Computed values

| Formula | Space group | Method | Average nearest-neighbor distance around H (CN = 3) [Å] | Average nearest-neighbor distance around F (CN = 3) [Å] |
|---|---|---|---|---|
| La2HFCl4 | C2/m, No. 12 | HSE06+D3 | 2.349 | 2.388 |